Simulation summary

1. hydroxylated α-Al2O3(1-102), with 4.1 terminal OH and 4.1 bridging OH per nm², after adsorbing 1.6 HCl per nm², simulation cell with a 1.22 nm² cross-section parallel to the surface: HSE06//r2SCAN+rVV10 (remark: the starting surface has a lower form) highest occupied level of the slab's upper half (relative to vacuum) -7.69 eV, lowest unoccupied level of the slab's upper half (relative to vacuum) -1.29 eV